| formula | space group | case | method | remark | result |
|---|---|---|---|---|---|
| N/Ir(111) with 5.2 N atoms nm⁻² adsorbed on the originally clean surface | - | 0.76 nm² cell | rev-vdW-DF2//r2SCAN+rVV10 | r2SCAN+rVV10 missed its lab check on level shifts | electronic work function 6.11 eV; work function shift with respect to the unmodified surface 0.34 eV |
| pseudomorphic Mo film on TiN(111), with the next N layer fully replaced by O | - | 1 monolayer | r2SCAN+rVV10 | an idealized termination | work function, φ 4.98 eV; shortest interfacial bond length to substrate O 1.97 Å; Bader partial charge per atom in the first layer 0.36 e; layer-resolved Hirshfeld spin moment per atom of the top layer, absolute value 0.00 Bohr magnetons; d-band center of the top layer relative to the Fermi level -0.06 eV |
| NiAl | No. 221 | freestanding 3.04-nm-thick (110)-oriented thin film, 15 atomic layers, with 8.6 O atoms/nm² adsorbed in an ordered layer on the top face | PBEsol on rescaled r2SCAN geometries | this method missed its lab check on elements' work functions | electron work function W, mean of the top and bottom sides 5.24 eV |
| Au | No. 225 | isolated [100] wire in vacuum, 0.47 nm in diameter,, 4 atoms per repeat | r2SCAN | this method missed its lab check on elements' work functions | electron work function 5.18 eV |
| initially bare Al(110), after adsorbing 1.1 S per nm² | - | 0.90 nm² cell | r2SCAN+rVV10 | this method missed its lab check on level shifts | electronic work function 4.54 eV; work function shift with respect to the unmodified surface 0.36 eV |
| pseudomorphic W film on TiN(111), with the next N layer fully replaced by O | - | 3 monolayers | r2SCAN+rVV10 | an idealized termination | work function, φ 4.72 eV; shortest interfacial bond length to substrate O 2.08 Å; Bader partial charge per atom in the first layer 0.36 e; layer-resolved Hirshfeld spin moment per atom of the top layer, absolute value 0.00 Bohr magnetons; d-band center of the top layer relative to the Fermi level 0.07 eV |
| B-covered Co(0001) surface (atomic B adlayer) | - | 0.85 nm² cell | rev-vdW-DF2 | the surface itself rearranges; at best metastable in rev-vdW-DF2; lies above a mixture of thinner and denser layers in rev-vdW-DF2; may be far too high, as forms that rebuild the surface were set aside | Φ(θ = 11.8 nm⁻²) 5.29 eV; Bader net charge per adsorbed species (mean) at 11.8/nm² -0.17 e |
| TiSi2 | Fddd | free-standing 1.7 nm thick (001) film, with a the shortest axis and c the longest, 8 atomic layers, with 5.1 O atoms/nm² adsorbed in an ordered layer on the top face | PBEsol on rescaled r2SCAN geometries | this method missed its lab check on elements' work functions | electron work function W, mean of the top and bottom sides 3.82 eV |
| atomic O adlayer on the Ni/Si-terminated NiSi(010) surface (b < a < c) | - | 1.16 nm² cell | rev-vdW-DF2 | the surface itself rearranges | Φ(θ = 6.9 nm⁻²) 5.50 eV; Bader net charge per adsorbed species (mean) at 6.9/nm² -1.54 e; Φ(θ = 10.4 nm⁻²) 6.08 eV; Bader net charge per adsorbed species (mean) at 10.4/nm² -1.50 e; Φ(θ = 11.3 nm⁻²) 6.23 eV; Bader net charge per adsorbed species (mean) at 11.3/nm² -1.49 e |
| pseudomorphic Ag on Au(100) | - | 3 monolayers | r2SCAN+rVV10 | - | work function, φ 4.27 eV; shortest interfacial bond length to substrate Au 2.89 Å; Bader partial charge per atom in the first layer 0.12 e; layer-resolved Hirshfeld spin moment per atom of the top layer, absolute value 0.00 Bohr magnetons; d-band center of the top layer relative to the Fermi level -4.33 eV |
| Co grown pseudomorphically on Pt(111) | - | 3 monolayers | r2SCAN+rVV10 | the slab's magnetism may be an artefact | work function, φ 4.33 eV; shortest interfacial bond length to substrate Pt 2.60 Å; Bader partial charge per atom in the first layer 0.27 e; layer-resolved Hirshfeld spin moment per atom of the top layer, absolute value 2.01 Bohr magnetons; d-band center of the top layer relative to the Fermi level -1.77 eV |
| coherent epitaxial Pt layer on a one-monolayer-thick WSe2 sheet | - | 2 monolayers | r2SCAN+rVV10 | - | work function, φ 5.46 eV; shortest interfacial bond length to substrate Se 2.45 Å; Bader partial charge per atom in the first layer 0.01 e; layer-resolved Hirshfeld spin moment per atom of the top layer, absolute value 0.58 Bohr magnetons; d-band center of the top layer relative to the Fermi level -1.77 eV |
| Rh | No. 225 | freestanding 3.04-nm-thick (100)-oriented thin film, 16 atomic layers | r2SCAN | this method missed its lab check on elements' work functions | electron work function 5.09 eV |
| an adlayer of Cp on Si-terminated Mo3Si(110) | - | 2.03 nm² cell | rev-vdW-DF2 | - | Φ(θ = 2.5 nm⁻²) 4.02 eV; Bader net charge per adsorbed species (mean) at 2.5/nm² -0.71 e; Φ(θ = 3.0 nm⁻²) 3.99 eV; Bader net charge per adsorbed species (mean) at 3.0/nm² -0.82 e; Φ(θ = 3.4 nm⁻²) 4.00 eV; Bader net charge per adsorbed species (mean) at 3.4/nm² -0.80 e |
| one Sb adatom on free-standing graphene with a H-saturated four-atom hole (one C and its three neighbours removed), one H per each of 6 edge atoms | - | where it lands, in a periodic sheet of 74 atoms | r2SCAN+rVV10 | - | Φ (atom side) 4.09 eV |
| adsorbate layer of SiF on TaSi2(10-12) with Si termination | - | 1.53 nm² cell | rev-vdW-DF2 | the surface itself rearranges | Φ(θ = 11.8 nm⁻²) 6.22 eV; Bader net charge per adsorbed species (mean) at 11.8/nm² -0.07 e; Φ(θ = 13.1 nm⁻²) 6.33 eV; Bader net charge per adsorbed species (mean) at 13.1/nm² -0.09 e |
| IrAl | No. 221 | freestanding 0.75-nm-thick (100)-oriented thin film, 5 atomic layers, both faces Al-terminated | RPBE on rescaled r2SCAN geometries | this method missed its lab check on elements' work functions | electron work function 4.08 eV |
| Cl/Pd(110) with 7.0 Cl atoms nm⁻² adsorbed on the originally clean surface | - | 0.86 nm² cell | RPBE//r2SCAN+rVV10 | its electronic state is in doubt; r2SCAN+rVV10 missed its lab check on level shifts; r2SCAN+rVV10's magnetism here may be an artefact | electronic work function 5.68 eV; work function shift with respect to the unmodified surface 1.12 eV |
| an adlayer of SiF on W(110) | - | 1.14 nm² cell | rev-vdW-DF2 | the program warned about an electronic state | Φ(θ = 13.2 nm⁻²) 6.44 eV; Bader net charge per adsorbed species (mean) at 13.2/nm² -0.09 e |
| pristine Pt(111) surface | - | 0.80 nm² cell | r2SCAN+rVV10 | r2SCAN+rVV10's magnetism here may be an artefact | electronic work function 5.79 eV |
| adlayer of dmpd on Ru(10-11) | - | 0.93 nm² cell, dmpd: 2,4-dimethylpentadienyl | rev-vdW-DF2 | a forced packing, past saturation | Φ(θ = 3.2 nm⁻²) 3.46 eV; Bader net charge per adsorbed species (mean) at 3.2/nm² -0.54 e |
| an adlayer of atomic O on Co/Si-terminated CoSi2(110) | - | 1.21 nm² cell | rev-vdW-DF2 | the surface itself rearranges; at best metastable in rev-vdW-DF2; lies above a mixture of thinner and denser layers in rev-vdW-DF2; the program warned about an electronic state; may be far too high, as forms that rebuild the surface were set aside | Φ(θ = 18.1 nm⁻²) 5.86 eV; Bader net charge per adsorbed species (mean) at 18.1/nm² -1.53 e |
| adlayer of Me-amd on Sc/Si-terminated ScSi(010) (axes c < a < b) | - | 1.6 nm² cell, Me-amd: N,N'-dimethylacetamidinate | rev-vdW-DF2 | - | Φ(θ = 0.6 nm⁻²) 2.63 eV; Bader net charge per adsorbed species (mean) at 0.6/nm² -0.75 e; Φ(θ = 1.3 nm⁻²) 2.42 eV; Bader net charge per adsorbed species (mean) at 1.3/nm² -0.76 e; Φ(θ = 1.9 nm⁻²) 2.30 eV; Bader net charge per adsorbed species (mean) at 1.9/nm² -0.76 e |
| an adlayer of NH3 on Si-terminated Mo5Si3(110) | - | 1.01 nm² cell | rev-vdW-DF2 | - | Φ(θ = 1.0 nm⁻²) 4.21 eV; Bader net charge per adsorbed species (mean) at 1.0/nm² 0.07 e; Φ(θ = 2.0 nm⁻²) 3.64 eV; Bader net charge per adsorbed species (mean) at 2.0/nm² 0.05 e; Φ(θ = 3.0 nm⁻²) 3.22 eV; Bader net charge per adsorbed species (mean) at 3.0/nm² 0.03 e |